{"compound": "an interstitial O2 molecule in amorphous In-Ga-Zn oxide (In:Ga:Zn = 1:4:1)", "system": "at a site beside a void where it rests at charge 0 as a triplet O2 molecule, with O bonded to no metal, and O bonded to no metal", "method": "HISS", "remark": "a learned potential made the glass; not checked against measurements, and a related check on crystals missed; one site in one model", "effective correlation energy U_eff [eV]": 0.48}
{"compound": "O interstitial defect in amorphous Ga2O3", "system": "mean over sites", "method": "HSE06 (relaxed in HSE06)", "remark": "a learned potential made the glass; not checked against measurements, and a related check on crystals missed", "effective correlation energy U_eff [eV]": -0.79}
{"compound": "V_O near the interface of m-HfO2 (001) over amorphous SiO2", "system": "1.9 Å into the amorphous SiO2 from interface 2, at a site bonded to 2 Si", "method": "HISS", "remark": "one site in one model; a nearby site is lower; a lower state of another sort isn't counted; the same calculation in HSE06 missed its lab check", "effective U for charge state +1 [eV]": -3.08}
{"compound": "an O vacancy near the interface of amorphous ZrO2 on amorphous Al2O3", "system": "4.2 Å into the amorphous Al2O3 from interface 2, at a site bonded to 3 Al", "method": "DFT-HSE06", "remark": "one site in one model; includes a wider rearrangement of the stack; a lower structure may be missing; this method missed its lab check", "effective U for charge state +1 [eV]": -1.89}
{"compound": "Si vacancy near the interface of SiO2 on 4H-SiC(11-20)", "system": "5.3 Å into the 4H-SiC from interface 2, at a site bonded to 4 C", "method": "DFT-HSE06", "remark": "one site in one model; the defect moves or rebonds away from this site; this method missed its lab check", "effective U for charge state +1 [eV]": 0.66, "effective U for charge state 0 [eV]": 0.11, "effective U for charge state -1 [eV]": 0.35}
{"compound": "interstitial O in amorphous InGaZnO4 (cooled at 270 K/ps)", "system": "at a site where it rests at charge 0 as a peroxide ion, with O bonded to Zn at 2.00 Å, In at 2.09 Å, and O bonded to In at 2.12 Å, Zn at 2.27 Å, Zn at 2.32 Å", "method": "DFT-r2SCAN", "remark": "a learned potential made the glass; not checked against measurements, and a related check on crystals missed; a single hole may be bound too weakly; one site in one model; includes a lasting rearrangement of the glass; the holes would rather be in the valence band", "effective correlation energy U_eff [eV]": 1.18}
{"compound": "O vacancy near the SiO2/Si(001) interface (model 3)", "system": "2.7 Å into the amorphous SiO2 from interface 1, at a site bonded to 2 Si", "method": "DFT-HSE06", "remark": "one site in one model; not converged with the cell's size; this method missed its lab check", "effective U for charge state +1 [eV]": -3.25}
{"compound": "interstitial H near the interface of monoclinic ZrO2(001) on amorphous SiO2", "system": "4.7 Å into the monoclinic ZrO2 from interface 1, bonded to 1 O at charge +1, bonded to 3 Zr at charge -1", "method": "HISS", "remark": "one site in one model; the H stays a proton, with its electrons on the stack's own atoms; the same calculation in HSE06 missed its lab check", "effective U for charge state 0 [eV]": -2.05}
{"compound": "O vacancy near the interface between amorphous Al2O3 and bixbyite In2O3(001), Al2O3 on top", "system": "4.7 Å into the bixbyite In2O3 from interface 1, at a site bonded to 4 In", "method": "HISS", "remark": "one site in one model; the same calculation in HSE06 missed its lab check", "effective U for charge state +1 [eV]": 0.08}
{"compound": "substitutional N on the O site in amorphous In-Zn-O (In:Zn = 1:1)", "system": "at an O site originally bonded to Zn at 1.93 Å, In at 2.11 Å, In at 2.13 Å, In at 2.62 Å", "method": "DD-PBE0", "remark": "a learned potential made the glass; not checked against measurements, and a related check on crystals missed; a single hole may be bound too weakly; one site in one model", "effective correlation energy U_eff [eV]": 0.04}
{"compound": "N_O in a-In2O3", "system": "at an O site originally bonded to In at 2.06 Å, In at 2.13 Å, In at 2.21 Å, In at 2.44 Å", "method": "DFT-r2SCAN", "remark": "a learned potential made the glass; not checked against measurements, and a related check on crystals missed; a single hole may be bound too weakly; one site in one model; in a larger cell the conduction band may take its electrons", "effective correlation energy U_eff [eV]": -0.13}
{"compound": "interstitial oxygen in amorphous gallium zinc oxide (Ga:Zn = 1:5)", "system": "at a site where it rests at charge 0 as a peroxide ion, with O bonded to Ga at 1.94 Å, Zn at 2.05 Å, Zn at 2.23 Å, and O bonded to Zn at 1.97 Å, Zn at 2.14 Å", "method": "DFT-r2SCAN", "remark": "a learned potential made the glass; not checked against measurements, and a related check on crystals missed; a single hole may be bound too weakly; one site in one model; a lower form of another sort isn't counted", "effective correlation energy U_eff [eV]": -0.38}
{"compound": "Ga DB (As_2O back-bonded) near Al2O3/GaAs(001) with Ga termination", "system": "0.5 Å into the GaAs from interface 2, the lower cation-terminated (001) face of GaAs against Al2O3", "method": "DFT-r2SCAN", "remark": "one site in one model; the same calculation in HSE06 failed its lab check on Si and SiC", "effective U for charge state 0 [eV]": 0.26}
{"compound": "N_O in amorphous In-Ga-Zn-O (In:Ga:Zn = 3:2:1)", "system": "mean over sites", "method": "DFT-r2SCAN", "remark": "a learned potential made the glass; not checked against measurements, and a related check on crystals missed; a single hole may be bound too weakly", "effective correlation energy U_eff [eV]": 0.30}
{"compound": "interstitial O in a non-crystalline In-Ga-Zn mixed oxide (In:Ga:Zn = 1:2:1 by moles of metal)", "system": "at a site where it rests at charge 0 as a peroxide ion, with O bonded to Ga at 1.91 Å, Zn at 1.94 Å, and O bonded to Ga at 1.87 Å", "method": "DFT-r2SCAN", "remark": "a learned potential made the glass; not checked against measurements, and a related check on crystals missed; a single hole may be bound too weakly; one site in one model", "effective correlation energy U_eff [eV]": 0.22}
{"compound": "interstitial O near the interface of amorphous Al2O3 on amorphous InGaZn4O7", "system": "2.3 Å into the amorphous Al2O3 from interface 2, bonded to 3 Al at charge 0, bonded to 3 Al at charge -2", "method": "HISS", "remark": "one site in one model; the defect moves or rebonds away from this site; not converged with the cell's size; the same calculation in HSE06 missed its lab check", "effective U for charge state -1 [eV]": -0.59}